Computed values

We ran OFR2 on Ga$_{3}$LiCa (space group I$\bar{4}$m2, tetragonal) (-4.5% uniaxial deformation along [100], cell otherwise fixed) and found that its computed band gap E$_{g}$ is 0.00 eV.

We ran WC on MnMoGe (space group P$\bar{6}$2m, hexagonal) and found that its computed band gap E$_{g}$ is 0.00 eV.

When TiZrTe$_{4}$ (space group P2/m, monoclinic) (+2% [001] uniaxial strain) is calculated with r2SCAN+D3(BJ), the computed band gap E$_{g}$ is 0.00 eV.

When LiBaSi (space group P6$_{3}$/mmc, hexagonal) (constrained to the BaZnSi lattice) is calculated with HSE12, the computed band gap E$_{g}$ is 0.00 eV.

We ran evGW0@PBEsol on PdTeO$_{3}$ (space group P2$_{1}$/m, monoclinic) (+2% equibiaxial strain in (001)) and found that its computed band gap E$_{g}$ is 1.91 eV.

When VNbO$_{5}$ (space group P4/nmm, tetragonal) (-1% [001] uniaxial strain) is calculated with GW (G0W0 from r2SCAN), the computed band gap E$_{g}$ is 3.19 eV.

When Ce$_{2}$CN$_{2}$O$_{2}$ (space group P$\bar{3}$m1, trigonal) is calculated with DFT (r2SCAN), the computed band gap E$_{g}$ is 0.33 eV.

When SeO2 (space group P212121) (at 3 GPa) is calculated with rev-vdW-DF2, the computed band gap E$_{g}$ is 3.14 eV.